First-principles data

crystal, symmetry, method, result
F6HfIn2, "P-3m1, #164", r²SCAN+rVV10, d_NN(Hf–F) 2.00 Å; d_NN(In–F) 2.29 Å
defect chalcopyrite mercury thiogallate, -, r2SCAN, d_NN(Ga–S) 2.29 Å; d_NN(Hg–S) 2.56 Å
honeycomb layered Co2Na3O6Sb, -, r²SCAN+U, d_NN(Sb–O) 2.01 Å; d_NN(Co–O) 2.14 Å; d_NN(Na–O) 2.34 Å
CdCu2SSe3Sn, "Cm, #8", r2SCAN, d_NN(Cu–S) 2.28 Å; d_NN(Cu–Se) 2.43 Å; d_NN(Sn–S) 2.47 Å; d_NN(Cd–S) 2.56 Å
Ni6O7, P-1, r²SCAN+U, d_NN(Ni–O) 1.87 Å
HgIn6Te4, "P-1, #2", r²SCAN+rVV10, d_NN(Hg–In) 2.91 Å; d_NN(In–Te) 3.00 Å
Ba5Nb2O11, "C2/c, #15", r2SCAN, minimum O–O interatomic distance 1.49 Å; d_NN(Nb–O) 1.89 Å; d_NN(Ba–O) 2.57 Å
CuFe2O10P2, "P21/c, #14", r²SCAN+U, d_NN(P–O) 1.52 Å; d_NN(Cu–O) 1.82 Å; d_NN(Fe–O) 1.91 Å
HP-bismuth(III) oxide, -, r2SCAN, d_NN(Bi–O) 2.12 Å
Al5N3O3, "Pmm2, #25", r2SCAN, d_NN(Al–O) 1.69 Å; d_NN(Al–N) 1.87 Å
CuRbS4Sm2, "Cmcm, #63", r2SCAN, d_NN(Cu–S) 2.34 Å; d_NN(Sm–S) 2.75 Å; d_NN(Rb–S) 3.25 Å
K2O8V3 fresnoite, -, r²SCAN+U, d_NN(V–O) 1.60 Å; d_NN(K–O) 2.77 Å
F2Mg5O8Si2, "P21/c, #14", r2SCAN, d_NN(Si–O) 1.61 Å; d_NN(Mg–F) 1.99 Å; d_NN(Mg–O) 1.99 Å
Ba3LaInS6, R-3c, r²SCAN+rVV10, d_NN(In–S) 2.65 Å; d_NN(La–S) 2.88 Å; d_NN(Ba–S) 3.18 Å
CaF5Ga, "C2/c, #15", r2SCAN, d_NN(Ga–F) 1.84 Å; d_NN(Ca–F) 2.21 Å
Rh2O3(III)-type indium(III) oxide, -, r2SCAN, d_NN(In–O) 2.11 Å
C12H8O14Sr2, "P-1, #2", r²SCAN+rVV10, d_NN(H–O) 0.97 Å; d_NN(H–C) 1.08 Å; d_NN(C–O) 1.23 Å; minimum C–C interatomic distance 1.39 Å; d_NN(Sr–O) 2.49 Å
BaF12V2, "C2, #5", r²SCAN+rVV10, d_NN(V–F) 1.71 Å; d_NN(Ba–F) 2.71 Å
AsOF3 (arsenic oxytrifluoride), "P1, #1", r²SCAN+rVV10, d_NN(As–F) 1.66 Å; d_NN(As–O) 1.66 Å
Co2La2O3Se2, "I4/mmm, #139", r2SCAN, d_NN(Co–O) 2.03 Å; d_NN(La–O) 2.38 Å; d_NN(Co–Se) 2.67 Å
S5SeSr6, "C2/m, #12", r²SCAN+rVV10, d_NN(Sr–S) 2.98 Å; d_NN(Sr–Se) 3.07 Å
NbP2S8, "Cmce, #64", r²SCAN+rVV10, d_NN(P–S) 1.99 Å; minimum S–S interatomic distance 2.02 Å; d_NN(Nb–S) 2.50 Å
HfAs2 (hafnium diarsenide), "Pnma, #62", r2SCAN, minimum As–As interatomic distance 2.56 Å; d_NN(Hf–As) 2.76 Å
NNiOSc, "P4/mmm, #123", r2SCAN, d_NN(Ni–N) 2.12 Å; d_NN(Sc–O) 2.12 Å